First-principles data

When the first intermediate in the aqueous cleavage of the Ga-O bond of Ga(OH)2(H2O)-OSn(OH)3 (a cluster model of an oxide of In, Ga, Zn or Sn, such as IGZO or ITO) by HF2⁻ (3 further explicit waters, etchant at 1 mol/L, a path on which the metal first binds the new group; at this point: with the bond whole and a new group other than water on the metal) is calculated with ωB97M-V/SMD//B3LYP-D4, the Ga-O Wiberg bond order (bond to the leaving group) is 0.43, the partial charge on the central Ga from IAO population analysis is 1.32 e, the q_IAO(leaving O) is -0.84 e and the Ga–F Wiberg index for the newly created bond is 0.48.